Within r2SCAN+rVV10, a bilayer of α-In2Se3-type In2Te3 (fourfold side down) on α-In2Se3-type In2Te3 (fourfold side up) with its upper layer shifted 7/12 of the cell's long diagonal from AcBbA AcCbA stacking (sites lettered from the bottom, anions in capitals, AcBbA BaAcB is at 1/3) (remark: not checked against measurements) is found to have an energy relative to AcBbA BaAcB stacking of 7.91 meV per unit cell and a vertical separation between the closest atomic planes of neighboring layers of 3.393 Å.